{"compound": "amorphous InGaZnO4 (cooled at 270 K/ps)", "system": "In atom (bonded to 5 O; to 6 O without the defect; 3.96 Å from the defect) at an O vacancy holding one H (charge -1; as H on metal; the missing O was bonded to 2 In and 1 Ga; nearest metals Zn at 1.7 Å, In at 2.0 Å, In at 2.5 Å, Zn at 3.0 Å and Ga at 3.5 Å)", "method": "DFT (r2SCAN)", "remark": "not checked against measurements; a learned potential made the glass; it may ionize in a larger cell; metals trap two of the electrons, and in HSE06 such forms are almost never as stable as charge +1; without the cell's charged background, about 0.2 eV higher per unit of positive charge; with the core hole its sign may differ", "initial-state In 1s binding-energy shift (relative to its element's mean in the defect-free film) [eV]": 0.10, "initial-state In 1s binding-energy shift (relative to the same atom without the defect) [eV]": -0.19}